Ta migration by the interstitial mechanism in α-Al2O3 [R-3c] (path: the lowest for long-range travel along one line, charge +2) was studied in r2SCAN meta-GGA (remark: a rival form or path lies close; not checked against measurements), where its migration volume (positive if pressure raises the barrier) equals 1.7 Å³.

Ti-vacancy-assisted migration of Ti-site Ta in hexagonal close-packed titanium (path: the lowest for long-range travel) was studied in RPBE (remark: a rival form or path lies close; the same calculation in PBEsol missed its lab check), where its migration volume (positive if pressure raises the barrier) equals -2.5 Å³, its slope of the migration barrier with tensile biaxial strain in the (001) plane equals 26 meV/%, its slope of the migration barrier with tensile strain under uniaxial stress along [100] (minimum over orientations) equals -9 meV/% and its slope of the migration barrier with tensile strain under uniaxial stress along [100] (maximum over orientations) equals 41 meV/%.

K_i migration in rhombohedral LAO (path: the lowest for long-range travel, charge +1) was studied in r2SCAN meta-GGA (remark: rough, as the host's stress is far from linear; a rival form or path lies close; not checked against measurements), where its migration volume (positive if pressure raises the barrier) equals 5.0 Å³, its slope of the migration barrier with tensile biaxial strain in the (001) plane equals -91 meV/%, its slope of the migration barrier with tensile strain under uniaxial stress along [100] (minimum over orientations) equals -217 meV/% and its slope of the migration barrier with tensile strain under uniaxial stress along [100] (maximum over orientations) equals 98 meV/%.

Interstitial vanadium diffusion in sinoite (disilicon dinitride oxide) (path: the lowest for long-range travel along one line, charge +2) was studied in HSE06 hybrid DFT (remark: a rival form or path lies close; not checked against measurements), where its migration volume (positive if pressure raises the barrier) equals 7.0 Å³.

C-vacancy-assisted migration of C-site Bi in diamond (carbon) (path: the lowest for long-range travel, charge -1) was studied in HSE06 hybrid DFT (remark: depends on the cell's size; the same calculation in r2SCAN missed its lab check), where its migration volume (positive if pressure raises the barrier) equals 5.8 Å³, its slope of the migration barrier with tensile biaxial strain in the (001) plane (minimum over orientations) equals -520 meV/%, its slope of the migration barrier with tensile biaxial strain in the (001) plane (maximum over orientations) equals 138 meV/%, its slope of the migration barrier with tensile strain under uniaxial stress along [110] (minimum over orientations) equals -257 meV/% and its slope of the migration barrier with tensile strain under uniaxial stress along [110] (maximum over orientations) equals 385 meV/%.

Within HSE06 hybrid DFT, F migration by the vacancy mechanism in wurtzite BeO [P63mc] (path: the lowest for long-range travel within one plane, on O's site, paired with a vacancy of O, charge +1) (remark: a rival form or path lies close; not checked against measurements) is found to have a migration volume (positive if pressure raises the barrier) of 4.3 Å³, a slope of the migration barrier with tensile biaxial strain in the (001) plane of -115 meV/%, a slope of the migration barrier with tensile strain under uniaxial stress along [100] (minimum over orientations) of -63 meV/% and a slope of the migration barrier with tensile strain under uniaxial stress along [100] (maximum over orientations) of -3 meV/%.

Within RPBE, Ta migration by the vacancy mechanism in W [Im-3m] (path: the lowest for long-range travel, on W's site, paired with a vacancy of W) (remark: the same calculation in PBEsol missed its lab check) is found to have a migration volume (positive if pressure raises the barrier) of 0.8 Å³, a slope of the migration barrier with tensile biaxial strain in the (110) plane (minimum over orientations) of -75 meV/%, a slope of the migration barrier with tensile biaxial strain in the (110) plane (maximum over orientations) of 43 meV/%, a slope of the migration barrier with tensile strain under uniaxial stress along [100] (minimum over orientations) of -8 meV/% and a slope of the migration barrier with tensile strain under uniaxial stress along [100] (maximum over orientations) of -4 meV/%.

Within GGA-PBEsol, As-vacancy-assisted migration of As-site Te in gallium(III) arsenide (path: the lowest for long-range travel, charge -2) (remark: a rival form or path lies close; the same calculation in r2SCAN missed its lab check) is found to have a migration volume (positive if pressure raises the barrier) of -8.7 Å³, a slope of the migration barrier with tensile biaxial strain in the (001) plane (minimum over orientations) of -48 meV/%, a slope of the migration barrier with tensile biaxial strain in the (001) plane (maximum over orientations) of 118 meV/%, a slope of the migration barrier with tensile strain under uniaxial stress along [110] (minimum over orientations) of -96 meV/% and a slope of the migration barrier with tensile strain under uniaxial stress along [110] (maximum over orientations) of 138 meV/%.

Within r2SCAN meta-GGA, Mo_i migration in gallium(III) nitride (path: the lowest for long-range travel within one plane, charge +2) (remark: a rival form or path lies close; not checked against measurements) is found to have a migration volume (positive if pressure raises the barrier) of 4.8 Å³.